Simulation summary

According to r2SCAN+rVV10, the (0001) surface of rhombohedral Li₂VCl₆ (lithium vanadium chloride) (space group R-3) has an ionisation potential from a semi-local functional of 7.32 eV and a semilocal EA of 6.84 eV.
At the r2SCAN level, orthorhombic Zr₈Ge₃Si₁₂P (space group Pmm2) shows a calculated density of 5.35 g/cm³, an energy above the lowest-energy combination of other phases of 55 meV per atom, a cohesive energy (E_coh) of 5.51 eV per atom and a density of states at the Fermi level of 0.34 per eV per atom.